DFT results

## BaBPO5 (P3121)
DFT (r2SCAN) results
mean Ba on-site force constant: 101 N/m
mean B on-site force constant: 479 N/m
mean P on-site force constant: 1036 N/m
mean O on-site force constant: 370 N/m

## BaPtSbO₆ (P312, trigonal)
DFT (r2SCAN) results
mean Ba on-site force constant: 73 N/m
mean Pt on-site force constant: 686 N/m
mean Sb on-site force constant: 475 N/m
mean O on-site force constant: 208 N/m

## Ca2RhZrO6 (P21/c)
DFT (r2SCAN) results
mean Ca on-site force constant: 106 N/m
mean Rh on-site force constant: 545 N/m
mean Zr on-site force constant: 300 N/m
mean O on-site force constant: 175 N/m

## vanadium(V) fluoride (VF₅) (P2₁2₁2₁, orthorhombic)
r2SCAN+rVV10 results
mean V on-site force constant: 714 N/m
mean F on-site force constant: 186 N/m

## lanthanum orthotantalate (LaTaO₄) (C2/c, monoclinic)
DFT (r2SCAN) results
mean La on-site force constant: 198 N/m
mean Ta on-site force constant: 612 N/m
mean O on-site force constant: 211 N/m

## Sr₄CaO₅ (I4/m, tetragonal)
DFT (r2SCAN) results
mean Sr on-site force constant: 131 N/m
mean Ca on-site force constant: 111 N/m
mean O on-site force constant: 95 N/m

## C8H24O12Si8 (R-3)
r2SCAN+rVV10 results
mean H on-site force constant: 217 N/m
mean Si on-site force constant: 706 N/m
mean C on-site force constant: 745 N/m
mean O on-site force constant: 386 N/m

## Bi2MgMnO6 (R3)
r2SCAN+U results
mean Bi on-site force constant: 168 N/m
mean Mg on-site force constant: 170 N/m
mean Mn on-site force constant: 444 N/m
mean O on-site force constant: 173 N/m

## InSbTe₃ (R3m, rhombohedral)
r2SCAN+rVV10 results
mean In on-site force constant: 76 N/m
mean Sb on-site force constant: 72 N/m
mean Te on-site force constant: 72 N/m

## Sr₃FeScO₆ (R3̄c, rhombohedral)
r2SCAN+U results
mean Sr on-site force constant: 127 N/m
mean Fe on-site force constant: 261 N/m
mean Sc on-site force constant: 258 N/m
mean O on-site force constant: 144 N/m

## CaSn₂O₅ (P1̄, triclinic)
DFT (r2SCAN) results
mean Ca on-site force constant: 160 N/m
mean Sn on-site force constant: 409 N/m
mean O on-site force constant: 209 N/m

## Na2Si2O5 (P21/c)
DFT (r2SCAN) results
mean Na on-site force constant: 57 N/m
mean Si on-site force constant: 768 N/m
mean O on-site force constant: 345 N/m

## YSi₃ (I4/mmm, tetragonal)
DFT (r2SCAN) results
mean Y on-site force constant: 107 N/m
mean Si on-site force constant: 112 N/m

## Cu₃Nb₂O₈ (P1̄, triclinic)
DFT (r2SCAN) results
mean Cu on-site force constant: 202 N/m
mean Nb on-site force constant: 500 N/m
mean O on-site force constant: 215 N/m

## MgMoO4 (Cmcm)
DFT (r2SCAN) results
mean Mg on-site force constant: 141 N/m
mean Mo on-site force constant: 986 N/m
mean O on-site force constant: 274 N/m

## SiF4 (I-43m)
r2SCAN+rVV10 results
mean Si on-site force constant: 899 N/m
mean F on-site force constant: 247 N/m

## BaPr₂ZnO₅ (I4/mcm, tetragonal)
DFT (r2SCAN) results
mean Ba on-site force constant: 90 N/m
mean Pr on-site force constant: 217 N/m
mean Zn on-site force constant: 202 N/m
mean O on-site force constant: 136 N/m

## BaGa12O19 (P63mc)
DFT (r2SCAN) results
mean Ba on-site force constant: 122 N/m
mean Ga on-site force constant: 300 N/m
mean O on-site force constant: 239 N/m

## SrCaAgBi (F-43m)
r2SCAN+rVV10 results
mean Sr on-site force constant: 62 N/m
mean Ca on-site force constant: 45 N/m
mean Ag on-site force constant: 18 N/m
mean Bi on-site force constant: 64 N/m

## CaTaSbO₆ (P3̄1c, trigonal)
DFT (r2SCAN) results
mean Ca on-site force constant: 97 N/m
mean Ta on-site force constant: 495 N/m
mean Sb on-site force constant: 603 N/m
mean O on-site force constant: 230 N/m

## Sr₂ThH₈ (Immm, orthorhombic)
DFT (r2SCAN) results
mean Sr on-site force constant: 100 N/m
mean Th on-site force constant: 243 N/m
mean H on-site force constant: 49 N/m

## perovskite sodium magnesium hydride
DFT (r2SCAN) results
mean Na on-site force constant: 36 N/m
mean Mg on-site force constant: 120 N/m
mean H on-site force constant: 55 N/m

## Pd₂₅Ge₉ (P3̄, trigonal)
DFT (r2SCAN) results
mean Pd on-site force constant: 122 N/m
mean Ge on-site force constant: 123 N/m

## silicon dioxide (SiO₂) (I4̄3m, cubic)
DFT (r2SCAN) results
mean Si on-site force constant: 803 N/m
mean O on-site force constant: 424 N/m

## Y₆SeO₁₂ (R3̄, rhombohedral)
DFT (r2SCAN) results
mean Y on-site force constant: 249 N/m
mean Se on-site force constant: 548 N/m
mean O on-site force constant: 192 N/m

## Sr₃V₂O₃S₄ (P6₃, hexagonal)
DFT (r2SCAN) results
mean Sr on-site force constant: 80 N/m
mean V on-site force constant: 434 N/m
mean O on-site force constant: 230 N/m
mean S on-site force constant: 107 N/m

## ScSbO₄ (Cmmm, orthorhombic)
DFT (r2SCAN) results
mean Sc on-site force constant: 260 N/m
mean Sb on-site force constant: 553 N/m
mean O on-site force constant: 231 N/m

## Gd₄Al₄O₁₁ (Pm, monoclinic)
DFT (r2SCAN) results
mean Gd on-site force constant: 206 N/m
mean Al on-site force constant: 301 N/m
mean O on-site force constant: 215 N/m

## ZnRh₂Te₄ (Fd3̄m, cubic)
r2SCAN+rVV10 results
mean Zn on-site force constant: 71 N/m
mean Rh on-site force constant: 212 N/m
mean Te on-site force constant: 152 N/m

## Ta₂NiRuSn₂ (I4̄2d, tetragonal)
DFT (r2SCAN) results
mean Ta on-site force constant: 212 N/m
mean Ni on-site force constant: 174 N/m
mean Ru on-site force constant: 283 N/m
mean Sn on-site force constant: 195 N/m

## mercury(II) amidochloride (Hg(NH₂)Cl) (Pmma, orthorhombic)
r2SCAN+rVV10 results
mean Hg on-site force constant: 206 N/m
mean N on-site force constant: 653 N/m
mean H on-site force constant: 253 N/m
mean Cl on-site force constant: 34 N/m

## YSc(BO₃)₂ (R3̄, rhombohedral)
DFT (r2SCAN) results
mean Y on-site force constant: 202 N/m
mean Sc on-site force constant: 245 N/m
mean B on-site force constant: 614 N/m
mean O on-site force constant: 319 N/m